At the r²SCAN on HSE06 geometries level, a Tc atom occupying a Ga lattice site in monoclinic GaInO4Zn (P2/m) (Ga and Zn ordered in rows, charge +3, spin 1/2, about Cs symmetry, nucleus: In with 6 O at 2.11 to 2.37 Å, 3.7 Å from the atom with the most spin, mean of 2 alike) (remark: the sign means little, as η is near 1) shows a C$_{Q}$(¹¹⁵In) of 178 MHz.

According to DD-PBE0 on HSE06 geometries, Cr$_{\mathrm{In}}$ in bixbyite indium oxide (charge +1, spin 1, on the In site with 6 O at a mean 2.19 Å, about C2 symmetry, nucleus: In with 6 O at 2.13 to 2.26 Å, 3.33 Å from the atom with the most spin, mean of 2 alike) (remark: the sign means little, as η is near 1) has a C$_{Q}$(¹¹⁵In) of 96.8 MHz.

At the DD-PBE0 on HSE06 geometries level, a nearest-neighbor V$_{\mathrm{O}}$–In$_{\mathrm{Hf}}$ pair in monoclinic hafnium oxide (charge 0, spin 1/2, on the O site with 3 Hf at a mean 2.08 Å, about C1 symmetry, nucleus: In with 5 O at 2.12 to 2.32 Å, part of the defect and with the most spin) (remark: this charge is never the stable one) shows a C$_{Q}$(¹¹⁵In) of -133 MHz and a site spin magnetisation (Voronoi-cell integration) of 0.326 electrons.